First-principles data

crystal & space group & theory & result \\
\hline
Ba3Pt4In7 & No. 12 & r2SCAN meta-GGA & Ba 5d projected DOS at the Fermi level (states/eV per Ba atom) 0.41; Pt 5d projected DOS at the Fermi level (states/eV per Pt atom) 0.20; In 5s projected DOS at the Fermi level (states/eV per In atom) 0.055; In 5p projected DOS at the Fermi level (states/eV per In atom) 0.41 \\
TiV2C2 & R-3m & r2SCAN meta-GGA & minimum vanadium–carbon bond distance d_min 2.01 Å; minimum titanium–carbon bond distance d_min 2.16 Å \\
Rb3HgGe2Br9 & P-3m1 & r2SCAN + spin-orbit coupling & SOC-induced valence-band spin splitting 0.00 meV; valence-band spin-splitting coefficient α 0.00 eV Å; SOC-induced conduction-band spin splitting 0.00 meV; CB spin-splitting coefficient α 0.00 eV Å \\
NaMoO(P2O7) & No. 19 & r2SCAN+U & elastic tensor component C44 30.0 GPa; elastic tensor component C55 56.0 GPa; elastic tensor component C66 10.5 GPa \\
NbWSi & Pnma & r2SCAN meta-GGA & per-atom electron population of the occupied Nb(4d) states 4.3; centroid of the occupied Nb 4d PDOS (EF = 0) -2.92 eV; per-atom electron population of the occupied W(5d) states 5.1; centroid of the occupied W 5d PDOS (EF = 0) -3.27 eV; per-atom electron population of the occupied Si(3p) states 2.8; centroid of the occupied Si 3p PDOS (EF = 0) -4.36 eV \\
GdBiO2I2 & No. 99 & r2SCAN+rVV10 shifted to the HSE06 gap & long-wavelength limit of the optical refractive index n∞ 2.42; high-frequency dielectric constant 5.86; index of refraction n for 589 nm light 2.56; optical birefringence (λ → ∞) 0.164; birefringence value (Δn) at λ = 589 nm 0.202; V-number 13 \\
BaRh3BAs & No. 63 & r2SCAN meta-GGA & ΔEf -0.59 eV/atom \\
antifluorite potassium selenide & - & r2SCAN+rVV10 & ratio of bulk modulus to shear modulus 2.15; longitudinal elastic wave velocity (vl) 3.58 km/s; transverse elastic wave velocity vt 1.91 km/s; mean sound speed 2.14 km/s; T_Debye 191 K; amorphous limit of the lattice thermal conductivity 0.37 W/(m·K) \\